DFT (PBE) predicts that FeNi3ZnAl3 (P4mm) has an elastic modulus C33 of 215.0 GPa, an elastic modulus C44 of 114.8 GPa, an isotropic Poisson ratio (VRH) of 0.295, a polycrystalline longitudinal elastic wave velocity vl of 6.350 km/s, a polycrystalline transverse sound velocity of 3.426 km/s and a Debye temperature derived from elastic moduli of 497.2 K. r2SCAN meta-GGA gives barium metaniobate (BaNb2O6) (P-31m) an elastic modulus C33 of 91.50 GPa, an elastic modulus C44 of 29.27 GPa, a highest Γ-point phonon frequency of the simulation cell of 750.6 cm-1, an isotropic Poisson ratio (VRH) of 0.332, a polycrystalline longitudinal elastic wave velocity vl of 5.336 km/s and a polycrystalline transverse sound velocity of 2.677 km/s.